First-principles data

crystal	symmetry	theory	result
C28H36S2	P-1	r2SCAN+rVV10	average QTAIM charge of C -0.02 e; average QTAIM charge of H 0.01 e; average QTAIM charge of S 0.22 e
Rb2CaSe2O6	R-3m	r2SCAN+rVV10	effective mass of electrons in the (001) plane 1.8 m_0; m_e*[001] 1.1 m_0